First-principles data

Within HISS, tetragonal Zr2Sn (I4/mmm) is found to have a B_0 of 118 GPa. tetragonal FeAuNi (I4mm) was studied in DFT-r2SCAN, where its B_0 equals 173 GPa.